Simulation summary

Compound  System  Theory  Remark  Bond dissociation energy at 0 K [eV]
reaction Ru(CO)$_5$(g) → Ru(CO)$_4$(g) + CO(g)  -  ωB97M-V//ωB97X-D3(BJ)  not checked against measurements  1.28
the gas-phase dissociation SiF(OH)2 → SiF(OH) + OH  -  CCSD(T)//ωB97X-D3(BJ)  not checked against measurements  3.38
unimolecular decomposition of CH$_3$CHF(g) to CH$_3$CF(g) and H(g)  parent molecule: 1-fluoroethyl radical  PBE0-D3(BJ)//ωB97X-D3(BJ)  not checked against measurements  3.91
the gas-phase dissociation SnF4(NHMe2) → SnF3(NHMe2) + F  -  r2SCAN-D4//ωB97X-D3(BJ)  not checked against measurements  4.77
gas-phase dissociation NHiPr → iPr + NH  parent molecule: isopropylaminyl radical  CCSD(T)//ωB97X-D3(BJ)  not checked against measurements  3.28
gas-phase dissociation Ti(SiMe3)Cl3 → Ti(SiMe3)Cl2 + Cl  -  r2SCAN-D4//ωB97X-D3(BJ)  not checked against measurements  4.72
gas-phase dissociation SnCpMe3 → SnCpMe2 + CH3  -  B2GP-PLYP-D3(BJ)//ωB97X-D3(BJ)  not checked against measurements  2.86
gas-phase dissociation TiCpF2 → TiCpF + F  -  r2SCAN-D4//ωB97X-D3(BJ)  not checked against measurements  6.27
the gas-phase dissociation Mo(iPrCp)H2 → MoH2 + iPrCp  -  B2GP-PLYP-D3(BJ)//ωB97X-D3(BJ)  not checked against measurements  3.68
unimolecular decomposition of GeOBr$_2$(g) to GeOBr(g) and Br(g)  -  ωB97M-V//ωB97X-D3(BJ)  not checked against measurements  2.60
gas-phase dissociation SnCl2(OMe) → SnCl(OMe) + Cl  -  PBE0-D3(BJ)//ωB97X-D3(BJ)  not checked against measurements  1.87
the gas-phase dissociation LuMe → Lu + CH3  -  B2GP-PLYP-D3(BJ)//ωB97X-D3(BJ)  not checked against measurements; an atom's spin-orbit lowering may be too small  3.21
gas-phase dissociation nPrCOOH → CH3CH2CH2CO + OH  parent molecule: butyric acid  CCSD(T)//ωB97X-D3(BJ)  not checked against measurements  4.63
gas-phase dissociation MoMeF → MoMe + F  -  ωB97M-V//ωB97X-D3(BJ)  not checked against measurements  5.23
the gas-phase dissociation VCl4 → VCl3 + Cl  -  CCSD(T)//ωB97X-D3(BJ)  not checked against measurements; some of this molecule's thresholds have a large triples correction  3.19
unimolecular decomposition of CH$_2$FCHF(g) to C$_2$H$_3$F(g) and F(g)  parent molecule: 1,2-difluoroethyl radical  ωB97M-V//ωB97X-D3(BJ)  not checked against measurements  1.98